First-principles data

Crystal, Symmetry, experimental value, Functional, Result
CuSe2Y, No. 10, "CuSe2Y (trigonal, P-3): density 5.57 g/cm³ (X-ray)", r²SCAN, theoretical density 5.58 g/cm3; energy above the convex hull of competing phases 7 meV per atom; atomisation energy per atom 4.69 eV atom⁻¹
N2NbY, No. 166, -, r²SCAN, theoretical density 7.10 g/cm3; energy above the convex hull of competing phases 89 meV per atom; atomisation energy per atom 6.59 eV atom⁻¹; total DOS at the Fermi energy 0.37 per eV per atom
SmScMg2, Fm-3m, -, r²SCAN, theoretical density 3.92 g/cm3; energy above the convex hull of competing phases 19 meV per atom; total DOS at the Fermi energy 1.11 per eV per atom
Na2ZrAs2, P-3m1, -, r²SCAN, theoretical density 4.16 g/cm3; energy above the convex hull of competing phases 95 meV per atom; atomisation energy per atom 3.50 eV atom⁻¹
Cl6CoIr, No. 15, -, r2SCAN+rVV10, theoretical density 4.60 g/cm3; energy above the convex hull of competing phases -1 meV per atom; atomisation energy per atom 3.42 eV atom⁻¹
GaRe, No. 129, -, PBE, theoretical density 14.51 g/cm3; energy above the convex hull of competing phases 54 meV per atom; atomisation energy per atom 5.25 eV atom⁻¹; total DOS at the Fermi energy 0.18 per eV per atom
ThOsSi, P4/nmm, -, r²SCAN, theoretical density 11.99 g/cm3; energy above the convex hull of competing phases -10 meV per atom; atomisation energy per atom 6.95 eV atom⁻¹; total DOS at the Fermi energy 0.39 per eV per atom
Tl2Sn2S5, C2/c, "density 5.73 g/cm³ (X-ray density, X-ray diffraction)", r2SCAN+rVV10, theoretical density 5.73 g/cm3; energy above the convex hull of competing phases 10 meV per atom; atomisation energy per atom 3.51 eV atom⁻¹
alpha-lithium metagallate, -, "LiGaO2 (orthorhombic, class 2mm, Pna21): density 4.19 g/cm³", r²SCAN, theoretical density 5.12 g/cm3; energy above the convex hull of competing phases 34 meV per atom; atomisation energy per atom 4.68 eV atom⁻¹
OPbS26Zn26, No. 1, -, r²SCAN, theoretical density 4.32 g/cm3; atomisation energy per atom 3.21 eV atom⁻¹
F5PbSb, No. 57, -, r²SCAN, theoretical density 6.22 g/cm3; energy above the convex hull of competing phases -29 meV per atom; atomisation energy per atom 3.94 eV atom⁻¹
CoGa5Gd, No. 123, -, r²SCAN, theoretical density 7.84 g/cm3; energy above the convex hull of competing phases -11 meV per atom; atomisation energy per atom 3.71 eV atom⁻¹; total DOS at the Fermi energy 0.27 per eV per atom
ZrSiTe, P4/nmm, "density 6.309 g/cm³ (tetragonal, X-ray density from lattice parameters)", r2SCAN+D4, theoretical density 6.05 g/cm3; energy above the convex hull of competing phases -41 meV per atom; total DOS at the Fermi energy 0.22 per eV per atom
Tc2Al2GeSi, P4mm, -, r²SCAN, theoretical density 7.03 g/cm3; energy above the convex hull of competing phases 32 meV per atom; atomisation energy per atom 5.24 eV atom⁻¹
AgMg2Pd, No. 225, -, r²SCAN, theoretical density 6.52 g/cm3; energy above the convex hull of competing phases 7 meV per atom; atomisation energy per atom 3.06 eV atom⁻¹; total DOS at the Fermi energy 0.31 per eV per atom
CuGa3Lu, No. 107, -, r²SCAN, theoretical density 8.71 g/cm3; energy above the convex hull of competing phases -8 meV per atom; atomisation energy per atom 3.80 eV atom⁻¹; total DOS at the Fermi energy 0.16 per eV per atom
LiCaH3, Pm-3m, -, r²SCAN, theoretical density 1.77 g/cm3; energy above the convex hull of competing phases 30 meV per atom; atomisation energy per atom 2.69 eV atom⁻¹
As2KRh5Zr, No. 123, -, PBE, theoretical density 7.70 g/cm3; energy above the convex hull of competing phases 108 meV per atom; atomisation energy per atom 5.17 eV atom⁻¹; total DOS at the Fermi energy 0.74 per eV per atom
YPt2Sn, P63/mmc, -, PBEsol, theoretical density 12.58 g/cm3; total DOS at the Fermi energy 0.47 per eV per atom
chromium heminitride, No. 162, "density 6.51 g/cm³ (hexagonal, theoretical), cohesive energy 4.78 eV per atom (hexagonal, atomization enthalpy at 298 K, thermochemical cycle)", r²SCAN, theoretical density 6.26 g/cm3; energy above the convex hull of competing phases 187 meV per atom; atomisation energy per atom 4.31 eV atom⁻¹; total DOS at the Fermi energy 0.48 per eV per atom
ditellurium iodide, No. 12, "Te2I (Pnma): density 5.86 g/cm³ (single crystal, observed density, direct density measurement)", rev-vdW-DF2, theoretical density 5.75 g/cm3
Mo3Sb, No. 223, -, r²SCAN, theoretical density 10.31 g/cm3; energy above the convex hull of competing phases 106 meV per atom; atomisation energy per atom 4.74 eV atom⁻¹; total DOS at the Fermi energy 0.59 per eV per atom
Hf4Mo9Re3Y2, No. 164, -, PBE, theoretical density 11.57 g/cm3; energy above the convex hull of competing phases 21 meV per atom; atomisation energy per atom 6.50 eV atom⁻¹; total DOS at the Fermi energy 0.56 per eV per atom
Cu3SSe2TaTe, No. 8, -, r2SCAN+rVV10, theoretical density 6.35 g/cm3; energy above the convex hull of competing phases 11 meV per atom; atomisation energy per atom 4.50 eV atom⁻¹
ordered Ni2Ge0.5Si0.5, No. 174, -, r²SCAN, theoretical density 8.17 g/cm3; energy above the convex hull of competing phases 3 meV per atom; atomisation energy per atom 4.93 eV atom⁻¹; total DOS at the Fermi energy 0.26 per eV per atom
cubic perovskite potassium magnesium trichloride, -, KMgCl3 (phase not stated): density 2.2 g/cm³, r2SCAN+rVV10, theoretical density 2.34 g/cm3; energy above the convex hull of competing phases 24 meV per atom; atomisation energy per atom 3.60 eV atom⁻¹
BaCsSb, No. 62, -, r2SCAN+rVV10, theoretical density 4.59 g/cm3; energy above the convex hull of competing phases -42 meV per atom; atomisation energy per atom 2.95 eV atom⁻¹
delafossite AgO2Sc, No. 166, -, r2SCAN+rVV10, theoretical density 5.63 g/cm3; energy above the convex hull of competing phases -24 meV per atom; atomisation energy per atom 5.80 eV atom⁻¹
F6Li2Pd, No. 162, "F6Li2Pd (Na2SnF6 type, P42/mnm): density 4 g/cm³ (pycnometry)", r²SCAN, theoretical density 4.24 g/cm3; energy above the convex hull of competing phases 18 meV per atom; atomisation energy per atom 3.67 eV atom⁻¹
Cl2F2KSc, No. 123, -, r²SCAN, theoretical density 2.37 g/cm3; energy above the convex hull of competing phases 5 meV per atom; atomisation energy per atom 4.75 eV atom⁻¹
FORh, No. 59, -, r2SCAN+D4, theoretical density 6.65 g/cm3; energy above the convex hull of competing phases 62 meV per atom
La2LiO6V, No. 148, -, r²SCAN, theoretical density 6.21 g/cm3; energy above the convex hull of competing phases 57 meV per atom; atomisation energy per atom 6.31 eV atom⁻¹